Computed values

Calculations on cubic YSn3 with r²SCAN yield a bulk modulus of 63 GPa.